Calculations on ThCr2Si2-type LuIr₂Si₂ with r2SCAN yield a volume of 16.0 Å³/atom.